optB86b-vdW on r2SCAN geometries predicts that gold diffusing interstitially in hexagonal ZrB$_2$ (#191) (remark: not checked against measurements) has a ΔE (true interstitial − most stable form, on a host atom's site) of 4.48 eV.
PBEsol on r2SCAN geometries predicts that iridium diffusing interstitially in hexagonal Pd$_2$Si (#189) (remark: not checked against measurements) has a ΔE (true interstitial − most stable form, on a host atom's site) of 0.25 eV.